First-principles data

We ran PBEsol on tetragonal O₆SnSr₂Ti in I4/m (-1% biaxial strain in the (100) plane) and found that its energy relative to the unstrained cell is 2.878 meV/atom and its mean in-plane stress, positive in tension is -3.483 GPa.

We ran PBEsol+D3 on a sheet of As2S3 (-2% uniaxial strain in its plane, at right angles to a shortest lattice vector) and found that its energy relative to the unstrained cell is 1.818 meV/atom and its uniaxial stress, positive in tension is -0.603 N/m.

We ran GFN1-xTB (tight binding) on trigonal Mo₂S₃Se in P3m1 (+1.5% uniaxial strain along [1-100]) (remark: doubtful: it relaxed to a cell whose proportions differ from the given one's by over 8%) and found that its energy relative to the unstrained cell is 1.632 meV/atom and its uniaxial stress, positive in tension is 1.867 GPa.

We ran PET-MAD-S 1.6 (machine-learned potential) on PdAuSn8 in C222 (+1.6% uniaxial strain along [010]) and found that its energy relative to the unstrained cell is 0.892 meV/atom and its uniaxial stress, positive in tension is 0.732 GPa.